- amorphous SiO2 surface bearing 4.1 OH groups per nm², reaction O-H* + HfCl4 → O-HfCl3* + HCl at a full inhibitor layer of tris(dimethylamino)(methyl)silane (bound by SiMe(NMe2)3 + H* → SiC5H15N2* + C2H7N; 1.4 per nm²), less one molecule per cell,, 1.45 nm² surface unit cell: r2SCAN+rVV10 (remark: one patch of a glass that a learned potential made; the slab has a lower form) dTS(H–Cl), reacting atoms 1.44 Å, dTS(Hf–O), reacting atoms 2.09 Å, dTS(O–H), reacting atoms 1.39 Å, dTS(Hf–Cl), reacting atoms 2.79 Å
- amorphous Al2O3 with 7.2 OH per nm², reaction O-H* + MoOCl4 → O-MoOCl3* + HCl at a full inhibitor layer of ethanol (bound by EtOH + OH* → C2H5O* + H2O; 5.4 per nm²), 1.11 nm² cell: r2SCAN+rVV10 (remark: an unconfirmed saddle; one patch of a glass that a learned potential made; the slab has a lower form) dTS(H–Cl), reacting atoms 1.52 Å, dTS(Mo–O), reacting atoms 1.86 Å, dTS(O–H), reacting atoms 1.25 Å, dTS(Mo–Cl), reacting atoms 3.12 Å
- amorphous TiO2 surface bearing 4.1 OH groups per nm², reaction O-H* + MoO2Cl2 → O-MoO2Cl* + HCl at a full inhibitor layer of butylphosphonic acid (bound by BuPO3H2 + OH* → PC4H10O3* + H2O; 3.4 per nm²), 1.46 nm² surface unit cell: r2SCAN+rVV10 (remark: an unconfirmed saddle; one patch of a glass that a learned potential made) dTS(H–Cl), reacting atoms 1.39 Å, dTS(Mo–O), reacting atoms 2.19 Å, dTS(O–H), reacting atoms 1.59 Å, dTS(Mo–Cl), reacting atoms 3.11 Å
- amorphous WO3 with 4.1 OH per nm² (a model of tungsten's native oxide), reaction [C4H12NSi]H* + MoCl5 → [C4H12NSi]MoCl4* + HCl at a full inhibitor layer of bis(dimethylamino)dimethylsilane (bound by SiMe2(NMe2)2 + 2 H* → SiC4H13N* + C2H7N; 2.0 per nm²), 1.46 nm² cell: r2SCAN+rVV10 (remark: one patch of a glass that a learned potential made; other bonds change too; the reference layer relaxed to a lower form) dTS(H–Cl), reacting atoms 1.44 Å, dTS(Mo–N), reacting atoms 2.00 Å, dTS(N–H), reacting atoms 1.46 Å, dTS(Mo–Cl), reacting atoms 2.84 Å